{"compound": "bare Al(100) surface", "system": "recoil ejection of Al from the surface, kick 50° from the outward normal at a random open azimuth to the Al atom, which has 8 Al-Al bonds to the surface and is outermost, 1.27 nm² cell at 0 K, one trajectory after a recoil of 7.923 eV", "method": "r2SCAN molecular dynamics", "magnetic moment within the Al's atomic spheres (at 81.27 fs) [μB]": 0.00, "magnetic moment within the Al's atomic spheres (at 98.91 fs) [μB]": 0.00, "magnetic moment within the Al's atomic spheres (at 121.01 fs) [μB]": 0.09}